## Ti3NbC2 in Imm2, neutral Ti vacancy (site 1 of 3), 24-atom cell, from the pure elements
PET-OMAD-S (machine-learned potential) results
E$_{form}$: 4.55 eV

## Ge$_4$SiSn$_3$ in P3m1, neutral vacancy on the Ge sublattice (V$_{\mathrm{Ge}}$) (site 2 of 4), 32-site supercell, all Δμ = 0 relative to the elemental phases
PET-OMAD-S (machine-learned potential) results
E$_{form}$: 1.81 eV

## Rh2O3(II)-type aluminum(III) oxide, neutral vacancy on the O sublattice (V$_{\mathrm{O}}$) (site 2 of 2), O-rich environment, 40 atoms per supercell
PBE+D3 results
remark: doubtful: it includes the strain energy of another functional's geometry
E$_{form}$: 6.74 eV

## MgRuSn$_4$ in I4/mcm, neutral Mg self-interstitial (Mg$_{\mathrm{i}}$), 24-site supercell, all Δμ = 0 relative to the elemental phases
PBE results
E$_{form}$: 2.31 eV

## GeHfSi$_3$Ti in Cm, neutral vacancy on the Ti sublattice (V$_{\mathrm{Ti}}$) (site 2 of 2), 24-site supercell, all Δμ = 0 relative to the elemental phases
PBEsol results
E$_{form}$: 2.94 eV

## CrSe$_2$Te$_2$V in P$\bar{6}$m2, neutral vacancy on the vanadium sublattice (v$_{\mathrm{V}}$), 24-site supercell, all Δμ = 0 relative to the elemental phases
rev-vdW-DF2 results
remark: doubtful
E$_{form}$: 1.45 eV

## δ-Pd2Al3 in P-3m1, neutral Al-on-Pd antisite, 30-atom cell, Al-rich
TPSS results
remark: doubtful: it includes the strain energy of another functional's geometry
E$_{form}$: 0.17 eV

## Ba$_2$HgO$_4$Zn in P4/mmm, neutral vacancy on the O sublattice (V$_{\mathrm{O}}$) (5-fold site), +2% biaxial epitaxial strain on (001) (ordered-phase indexing), 32-atom simulation cell, elemental phases as reference
PBE results
E$_{form}$: 1.65 eV

## cubic spinel cadmium indium oxide, neutral interstitial H (H$_{\mathrm{i}}$), 28-site supercell, all Δμ = 0 relative to the elemental phases
PBE results
E$_{form}$: 0.52 eV

## AlZn in R$\bar{3}$m, neutral Zn-on-Al antisite (Zn$_{\mathrm{Al}}$), Zn-rich environment, 50 atoms per supercell
optB86b-vdW results
remark: doubtful: it includes the strain energy of another functional's geometry
E$_{form}$: 0.11 eV

## willemite-II trisilicon tetranitride, neutral vacancy on the Si sublattice (V$_{\mathrm{Si}}$), Si-rich environment, 28 atoms per supercell
PBE results
E$_{form}$: 10.13 eV

## PdSSe in Pca2$_1$, neutral vacancy on the Pd sublattice (V$_{\mathrm{Pd}}$), 24-site supercell, all Δμ = 0 relative to the elemental phases
PBE results
remark: doubtful: it includes the strain energy of another functional's geometry
E$_{form}$: 1.26 eV

## Al$_5$GaSb$_6$ in P3m1, neutral interstitial Li (Li$_{\mathrm{i}}$), 36-site supercell, all Δμ = 0 relative to the elemental phases
PBE+D3 results
remark: doubtful: it includes the strain energy of another functional's geometry
E$_{form}$: 0.37 eV

## Ni2AsSb in P-6m2, neutral Ni vacancy, 32-atom cell, from the pure elements
PET-OMat-S (machine-learned potential) results
E$_{form}$: 0.57 eV

## fluorite-type CoSi2 in Fm-3m, neutral Co-on-Si antisite, 48-atom cell, Si-rich
PBE results
E$_{form}$: 2.45 eV

## MoN$_2$Ta in P$\bar{3}$m1, neutral interstitial C (C$_{\mathrm{i}}$), 36-site supercell, all Δμ = 0 relative to the elemental phases
PBE results
remark: doubtful: it includes the strain energy of another functional's geometry
E$_{form}$: 6.52 eV

## rock-salt zirconium monoarsenide, neutral interstitial O (O$_{\mathrm{i}}$), Zr-rich environment, 32 atoms per supercell
LDA results
remark: doubtful: it includes the strain energy of another functional's geometry
E$_{form}$: -2.67 eV

## GeSi in P3m1, neutral vacancy on the Si sublattice (V$_{\mathrm{Si}}$) (site 1 of 4), Si-rich environment, 32 atoms per supercell
r2SCAN results
remark: doubtful: it includes the strain energy of another functional's geometry
E$_{form}$: 2.92 eV

## Ge$_5$Si in Cm, neutral vacancy on the Ge sublattice (V$_{\mathrm{Ge}}$) (next to 3 Ge and 1 Si), Si-rich environment, 30 atoms per supercell
PET-MAD-S 1.6 (machine-learned potential) results
E$_{form}$: 2.91 eV

## InTe (indium(II) telluride) in P6$_3$/mmc, neutral interstitial O (O$_{\mathrm{i}}$), Te-rich environment, 32 atoms per supercell
PBE+D3(BJ) results
remark: doubtful
E$_{form}$: -0.77 eV

## Ga$_2$PtZr$_6$ in P$\bar{6}$2m, neutral Pt-on-Ga antisite (Pt$_{\mathrm{Ga}}$), 27-site supercell, all Δμ = 0 relative to the elemental phases
PET-OMat-S (machine-learned potential) results
E$_{form}$: -0.37 eV

## Ge3SSeTe in P3m1, neutral Ge_S defect, 24-atom supercell, elemental reference states
PET-OMat-S (machine-learned potential) results
E$_{form}$: 1.42 eV

## InN (indium mononitride) in F$\bar{4}$3m, neutral vacancy on the In sublattice (V$_{\mathrm{In}}$), N-rich environment, 32 atoms per supercell
r2SCAN results
E$_{form}$: 6.16 eV

## AlAs$_4$In$_4$P in Cm, neutral Al self-interstitial (Al$_{\mathrm{i}}$), 30-site supercell, all Δμ = 0 relative to the elemental phases
PBE results
remark: doubtful
E$_{form}$: 2.44 eV